| Formula | Symmetry | System | Method | Remark | Result |
|---|---|---|---|---|---|
| Hf | P6_3/mmc | one carbon atom captured by a single vacancy, vacancies in thermal equilibrium, CH4 and H2 partial pressures of 1 bar each, neglecting compound formation | RPBE on rescaled r²SCAN geometries | not checked against measurements; a site further from the vacancy may bind it more; beyond the dilute limit, so only a formal value | log10 of the carbon solubility (atoms per host atom) at 800 °C -0.8 |
| HfN | Fm-3m | C at an interstitial site, C on the N site with the host atom pushed off it, p(CH4) = p(H2) = 1 bar, assuming no compound formation | PBEsol on rescaled r²SCAN geometries | not checked against measurements | log10 of the carbon solubility (atoms per host atom) at 100 °C -65.4; log10 of the carbon solubility (atoms per host atom) at 400 °C -33.7; log10 of the carbon solubility (atoms per host atom) at 800 °C -18.7 |
| TaB2 | P6/mmm | interstitial C, under 1 bar each of CH4 and H2, if no compound forms | DFT (r2SCAN) | not checked against measurements; the real crystal is probably full of vacancies, unlike this ideal one | log10 of the carbon solubility (atoms per host atom) at 100 °C -84.1; log10 of the carbon solubility (atoms per host atom) at 400 °C -44.3; log10 of the carbon solubility (atoms per host atom) at 800 °C -25.6 |